Ga3AgBa2 [No. 69] by BEEF-vdW → density of states within about 0.4 eV of the Fermi energy 0.713 states/eV per atom
AlGa4N2As3 [No. 160], neutral N vacancy (V_N) (next to 4 Ga), 30 atoms per supercell by r²SCAN+D3(BJ) → density of states within about 0.4 eV of the Fermi energy 0.185 states/eV per atom
HfZrTi3N5 [I4mm] by SG4 → density of states within about 0.4 eV of the Fermi energy 0.417 states/eV per atom
AuCaSr2 [No. 63] by vdW-DF-cx → density of states within about 0.4 eV of the Fermi energy 0.894 states/eV per atom
Mg5Sc6Al [Cmmm] by HSE12s → density of states within about 0.4 eV of the Fermi energy 0.726 states/eV per atom
PdAu2Cu4Sn5 [P3m1], Li substituting for Cu (site 1 of 4), 1 in 12 by DFT (PBEsol) → density of states within about 0.4 eV of the Fermi energy 0.399 states/eV per atom
In2Y6NO [No. 225] by vdW-DF3-opt2 → density of states within about 0.4 eV of the Fermi energy 0.474 states/eV per atom
Al5CoY [No. 123], Cd-on-Al substitution (Cd_Al) (12-fold site), 1 of 20 replaced by WC (remark: doubtful: the k-mesh, or the interpolation on it, may be too coarse) → density of states within about 0.4 eV of the Fermi energy 0.302 states/eV per atom